Calculated properties

formula & symmetry & functional & G_VRH [GPa] & Young's modulus E in the Hill approximation [GPa] & VRH Poisson's ratio & aggregate compressional wave velocity VP [km s⁻¹] & transverse acoustic velocity vT in polycrystalline form [km s⁻¹] & Debye temperature ΘD from the average sound velocity [K] \\
\hline
Nb₂Ta₂AsN₃ & Pmm2, orthorhombic & PET-OMat-S (machine-learned potential) & 129.9 & 333.5 & 0.284 & 6.295 & 3.458 & 491.9 \\